Formula; Space group; Theory; Formation energy [eV per atom]
GdHCl; R-3m; r2SCAN+rVV10; -1.65
LaYbBiTe; F-43m; r2SCAN+rVV10; -1.53